At the PET-OMat-S (machine-learned potential) level, tetragonal ordered Cd0.5Zn0.5S (P-4m2) (under biaxial strain of +1.6% in the (110) plane) shows a mean atomic volume of 23.3 Å^3/atom. At the r²SCAN level, rhombohedral Ta2W4Mo (R-3m) (+1.2% [0001] uniaxial strain) shows a mean ε_trans of -0.398 %.